Computed values

Calculations on Ag substituting for Pt in In$_{3}$Pt$_{2}$ in P-3m1, trigonal (16.7% Ag doping) with r2SCAN yield a lattice constant a of 4.603 Å, a lattice constant c of 5.567 Å, a mean distance from the doped site to its 11 nearest neighbours of 2.949 Å and a change in volume per atom of 1.573 %.
With r2SCAN, we obtain for Al$_{3}$Ga$_{3}$P$_{5}$Sb in P3m1, trigonal a lattice constant a of 3.931 Å and a lattice constant c of 19.48 Å.
Calculations on N substituting for O (site 4 of 4) in BaHf$_{2}$O$_{6}$Pb in Pmm2, orthorhombic (8.33% N doping) with r2SCAN yield a lattice constant a of 4.157 Å, a lattice constant b of 8.407 Å, a lattice constant c of 4.148 Å, a mean distance from the doped site to its 2 nearest neighbours of 2.162 Å and a change in volume per atom of 1.308 %.
Calculations on I substituting for Te (6-fold site) in a sheet of GdTe$_{3}$ (1 out of 24) with PBEsol yield a lattice constant a of 4.310 Å, a height between the outermost atoms of 9.057 Å, a mean distance from the doped site to its 6 nearest neighbours of 3.192 Å and a change in area per atom of 0.822 %.